Simulation summary

* CaLa3Se4 (space group Cmmm): PBEsol density of states N(E) averaged over approximately EF ± 0.4 eV 0.516 states/eV per atom
* Sc6Zn5Sn, (010) surface slab, roughly 7 Å in thickness, a {110} face of the cubic parent, outermost scandium substituted with magnesium: HSE06 density of states N(E) averaged over approximately EF ± 0.2 eV 0.429 states/eV per atom
* Ti3Zn2Ga (space group P4/mmm), (110) surface, 7.9 Å film: HSE06 work function φ 4.00 eV
* La3AgSnSe7 (space group P63), I on the Se site (site 2 of 3), substitution level 1/14: MGGAC (remark: doubtful) net μ_spin per cell 1.002 Bohr magnetons
* Ba2MgAl2As4 (space group C2/m): PBEsol incompressibility 48 GPa
* In2Al2AsSb3 (11-20) (space group P3m1), 8.8 Å thick: LDA IP 5.04 eV
* NiCuAl2 (space group Fm-3m): r²SCAN cell parameter a 5.809 Å, ρ 5.970 g/cc, mean nearest-neighbour distance 2.516 Å, minimum nearest-neighbour distance 2.516 Å
* Ti5CrSi2 (space group P-4m2): PBEsol density of states N(E) averaged over approximately EF ± 0.4 eV 1.399 states/eV per atom, mixing enthalpy with respect to Pm-3n Ti3Si and Pm-3n Cr3Si 36.83 meV atom⁻¹
* h-TiAl2, Ag on the Ti site, x_Ag = 5.56%: LDA density of states N(E) averaged over approximately EF ± 0.4 eV 0.487 states/eV per atom
* LaFe2Si (space group R-3m): PBEsol+DMFT highest long-lived on-site d-electron moment in the paramagnetic (PM) phase 1.171 Bohr magnetons, max. d-shell μ_inst 2.026 Bohr magnetons, quasiparticle mass enhancement 2.869
* Ni5Al (space group P-62m), (10-10) surface, 7.4 Å film: LDA (remark: doubtful: it includes the strain energy of another functional's geometry) surface formation energy 3.37 J/m2
* VGeO4 (110) (space group I41md), 6.6 Å thick: HSE06 conduction band minimum below the vacuum level 5.17 eV
* Y2Ta2C3 (space group C2/m): PBEsol density of states N(E) averaged over approximately EF ± 0.2 eV 0.476 states/eV per atom, Voigt–Reuss–Hill shear modulus 115.2 GPa, VRH-averaged elastic modulus E 279.7 GPa, ν_VRH 0.214, longitudinal sound speed in the polycrystalline material 5.930 km s⁻¹, vt (polycrystal) 3.577 km s⁻¹
* AlGa2Si3P3 (space group Cm): PET-OMat-S (machine-learned potential) formation energy from the elements -0.30 eV per atom
* Ag4Ga3 (space group Fmm2): r²SCAN c 29.42 Å, ρ 8.809 g/cc, mean nearest-neighbour distance 2.857 Å, Ag–neighbour distance averaged over the 12 closest atoms 2.902 Å
* Bi2SbTe (space group R-3m): PBEsol incompressibility 55 GPa
* Cu3AgHf2P4 (space group Cm): AM05 (remark: doubtful: it includes the strain energy of another functional's geometry) mixing enthalpy with respect to P-3m1 Cu2HfP2 and P-3m1 Ag2HfP2 31.28 meV atom⁻¹
* Y5TeSe5 (space group C2/m): r2SCAN+SOC density of states N(E) averaged over approximately EF ± 0.4 eV 0.342 states/eV per atom
* La2Ir3PdSi4 (space group P-4m2), neutral missing La atom, 30-atom simulation cell: r²SCAN average outward displacement of the defect's nearest neighbors -0.037 Å, maximum host-atom displacement 0.105 Å
* W6Mo3Cr3C7N5 (space group P1): PET-OMat-S (machine-learned potential) vt (polycrystal) 4.403 km s⁻¹, elastic Debye temperature θD 676.4 K
* Ga2AlAsSb2 (space group Pm), Si on the Ga site (site 3 of 4), substitution level 1/8: HSE06 calculated maximum gap around the Fermi energy 0.378 eV, calculated HOMO-LUMO gap 0.000 eV
* HfTi3Pd2 (space group P4mm), neutral missing Pd atom (8-fold site), 24-atom host supercell, chemical potentials taken from the elemental phases: r²SCAN E_form 2.55 eV
* Mg3La4Zn (space group P4/mmm): GAM density of states N(E) averaged over approximately EF ± 0.4 eV 1.292 states/eV per atom
* La3AlO (space group Pm-3m), neutral Al-on-La antisite, 40-atom cell, from the pure elements: r2SCAN+SOC (remark: doubtful) E_form 2.00 eV